r2SCAN run on amorphous Hf43Al37Zr20 oxynitride with 29% N (remark: a learned potential made the glass) finished: static dielectric constant = 17.4
r2SCAN run on a-Si:H (76 at.% Si and 24 at.% H, 2.041 g/cm3) (remark: a learned potential made the glass) finished: static dielectric constant = 10.9